First-principles data

Within DFT-HSE06, CaAsP2 (space group #2) is found to have a volume of 21.5 Å³ per atom.